- Ca3AlP3 in Pnma, P on Al's site: r²SCAN with HSE06 band edges 0–0 transition energy for electron capture starting from charge state +1 0.84 eV, lattice relaxation energy for electron capture by the +1 charge state 0.51 eV, mean phonon energy ħω for electron capture at q = +1 27 meV, lower bound on the HR factor for electron capture at charge +1 18.8, classical barrier for nonradiative electron capture in the +1 charge state 0.05 eV
- Sr5Ga6O14 in P21/c, Mg on Ga's site, site 4e at 0.27 0.09 0.75, in the growth that favours it most: r²SCAN with HSE06 band edges formation energy in the +2 charge state with the Fermi level at the valence band maximum 1.12 eV, formation energy in the 0 charge state with the Fermi level at the valence band maximum 1.49 eV, formation energy in the -1 charge state with the Fermi level at the valence band maximum 2.87 eV
- ZnPdY in Pnma, (001) surface, Y termination above Pd: r²SCAN directionally averaged tensile surface stress 0.8 N/m
- Ba₂.₂₃₈Ca₀.₇₆₂SnO in Pm3̄m, random alloy: r²SCAN+rVV10 (remark: HSE06's gap comes out narrower than the semilocal one, so one of them is wrong) formation enthalpy -1.67 eV atom⁻¹